Calculated properties

Crystal & Space group & Case & Functional & Remark & Result & measured \\
\hline
Mg2LiNi & P4/mmm & - & RPA@r2SCAN & - & heat of formation 0.0 eV per atom & - \\
ordered Na₂AgP₀.₅Sb₀.₅ & Amm2 & - & DFT-r2SCAN & - & direction-averaged hole mass mh (harmonic mean) 0.516 m₀ & - \\
orthorhombic CuGeO₃ & - & under biaxial strain of +1% in the (001) plane & HSE03 & not the ground state & highest spin moment of any atom 0.774 μ_B & - \\
RhHf & Cmcm & - & PBEsol+DMFT & - & largest paramagnetic-state d-shell local moment at long times 0.000 μ_B; largest instantaneous d-shell magnetic moment 1.211 μ_B; quasiparticle mass enhancement factor m*/mb 1.028 & - \\
Cd₃BeS₂Se₂ & R3m & under biaxial strain of +0.5% in the (101̄0) plane & evGW0@r2SCAN & - & theoretical band gap 1.9 eV & - \\
Mg3CuS3Se & Cm & - & PET-MAD-S 1.6 (machine-learned potential) & - & lowest optical-branch frequency at the BZ center (negative for an imaginary mode) 64.48 1/cm & - \\
IBr & P2₁/c & under 3 GPa & rVV10 & - & a 11.63 angstrom; unit-cell edge length b 4.032 angstrom; lattice constant c 12.71 angstrom; mass per unit volume 5.382 g/cm3; mean nearest-neighbor separation 2.699 angstrom; minimum first-shell distance around I 2.627 angstrom & IBr (Cmc21) at ambient pressure: density = 4.4135 g/cm³ (283 K) \\
Cd2ZnS2Te & I-4m2 & - & DFT-HSE06 & - & a 4.207 angstrom; lattice constant c 17.88 angstrom; mass per unit volume 5.058 g/cm3; mean nearest-neighbor separation 2.525 angstrom; average distance d_avg from S to the 4 nearest atoms 2.488 angstrom & - \\
Ir4Ga3Ge & P4/mmm & on the lattice of Co4Ga3Ge & DFT-PBEsol & without LO-TO splitting & highest-frequency Γ mode without LO–TO splitting 336 1/cm & - \\
InSbTe₃ & R3m & strained +4.5% in shear between [11̄00] and [0001] & optB88-vdW & - & lowest optical-branch frequency at the BZ center (negative for an imaginary mode) 26.10 1/cm & - \\
SnNiZr₄ & I422 & - & DFT-PBEsol & - & in-plane ρλ product 19.83 10⁻¹⁶ Ω m²; ρλ product along [001] 12.51 10⁻¹⁶ Ω m²; Poisson's ratio (Voigt–Reuss–Hill average) 0.369; isotropic aggregate VP 4.723 km s⁻¹; S-wave velocity of the polycrystalline material 2.154 km s⁻¹; Debye temperature derived from elastic moduli 266.0 K & - \\
delta′-Ti2N & I41/amd & - & AM05 & - & mean density of states in a window of roughly ±0.2 eV centred on EF 0.424 states/eV per atom & - \\